Simulation summary

| compound | symmetry | system | theory | first-shell H bond distance (max.) [Å] |
|---|---|---|---|---|
| C$_{4}$H$_{6}$N$_{4}$O$_{3}$S$_{2}$ | #2 | (100) biaxial strain, ε = -1% | r²SCAN+D3(BJ) | 1.093 |